{"formula": "YSi on Si(111), with segregated Se", "xc": "r2SCAN", "interface energy [J/m²]": 0.35}
{"formula": "cubic YN(100) with a cubic Ag(111) overlayer", "xc": "r2SCAN+rVV10", "remark": "this method failed a lab check: work of separation", "work of separation [J/m²]": 1.15}
{"formula": "junction between β-(AlₓGa₁₋ₓ)₂O₃ (x = 0.25) and β-AlGaO₃, coherently strained to (001)-oriented β-Ga₂O₃", "xc": "a dielectric-dependent hybrid with spin–orbit coupling", "remark": "this method failed a lab check: barrier for holes", "hole barrier from the first layer into the second [eV]": 0.159}
{"formula": "junction between β-AlInₓGa₁₋ₓO₃ (x = 0.25) and β-AlGaO₃, coherently strained to (010)-oriented β-Ga₂O₃", "xc": "a dielectric-dependent hybrid with spin–orbit coupling", "remark": "this method failed a lab check: barrier for holes", "hole barrier from the first layer into the second [eV]": -0.070}
{"formula": "cubic Lu₂O₃(100) with a tetragonal TiAl(001) overlayer", "xc": "r2SCAN+rVV10", "remark": "this method failed a lab check: work of separation", "work of separation [J/m²]": 1.99}
{"formula": "P4/mmm FePt(001) on P-4m2 Ga2AsP(001) [zincblende (100)]", "xc": "r2SCAN+rVV10", "remark": "this method failed a lab check: work of separation", "work of separation [J/m²]": 2.48}
{"formula": "Ta on InGaP2(001)", "xc": "r2SCAN", "interface energy [J/m²]": 0.07}
{"formula": "TiPt₃–InAlAs₂(110) interface", "xc": "r2SCAN with HSE06 band edges", "remark": "this method failed its lab check", "electron barrier [eV]": 0.43, "hole barrier [eV]": 0.93}
{"formula": "P21/m HfS3(001) on P42/mnm MgF2(110)", "xc": "r2SCAN+rVV10 with HSE06 band edges", "valence offset (film less substrate) [eV]": 4.71, "conduction offset (film less substrate) [eV]": -2.98}
{"formula": "monolayer MoSSe (Se side down) on Sc(0001)", "xc": "r2SCAN+rVV10 with HSE06 band edges", "remark": "this method failed a lab check: a barrier's change between two contacts, against spectra", "electron barrier [eV]": 0.663, "hole barrier [eV]": 1.284}
{"formula": "cubic PoO₂(110) with a monoclinic HfSe₃(001) overlayer", "xc": "r2SCAN+rVV10", "work of separation [J/m²]": 0.35, "shortest distance across [Å]": 3.45, "interface dipole [eV]": -0.04}
{"formula": "Mo₃Si–diamond(111) interface", "xc": "r2SCAN", "interface energy [J/m²]": 3.42}
{"formula": "crystalline Hf3AlN4 on amorphous ZrO2", "xc": "r2SCAN", "remark": "a learned potential made the glass", "work function of the parted electrode [eV]": 4.703, "unrelaxed work of separation [J/m²]": 2.006}
{"formula": "cubic Si(100) with a cubic RuAl(100) overlayer", "xc": "r2SCAN+rVV10", "remark": "this method failed a lab check: work of separation", "work of separation [J/m²]": 6.07}
{"formula": "NbN on diamond(111)", "xc": "r2SCAN with HSE06 band edges", "remark": "this method failed its lab check", "electron barrier [eV]": 4.27, "hole barrier [eV]": 1.03}
{"formula": "V₂B₃–SiGe(110) interface", "xc": "r2SCAN", "interface energy [J/m²]": 1.52}